Simulation summary

UAu2Al (Pnma, #62)
functional: GGA-PBE
net magnetic moment μ: 0.00 μ_B/atom

Li2CrF6 (P42/mnm)
functional: r²SCAN+rVV10
remark: the magnetic order is undecided
net magnetic moment μ: 0.22 μ_B/atom

CsFe2S2 (I4/mmm, #139)
functional: GGA-PBE
net magnetic moment μ: 0.00 μ_B/atom

UIrGa5 (P4/mmm, #123)
functional: GGA-PBE
net magnetic moment μ: 0.00 μ_B/atom

(C2H6SBr)2(TeBr6) (P2_1/c, #14)
functional: r²SCAN+D4
net magnetic moment μ: 0.00 μ_B/atom

Fe4V3O12 (P1)
functional: r²SCAN+U
net magnetic moment μ: 0.89 μ_B/atom

LiVF3 (R-3c)
functional: GGA-PBE
net magnetic moment μ: 0.60 μ_B/atom

NaScRhAs (F-43m)
functional: r²SCAN+rVV10
net magnetic moment μ: 0.00 μ_B/atom